Calculated properties

Co6O15Ta2Te2 (R32, No. 155), scheme: MBD-FI, parts: layers by HSE06 without dispersion (on r²SCAN+U+rVV10's structures) => HSE06 exfoliation energy without dispersion correction -4.1 meV/Å²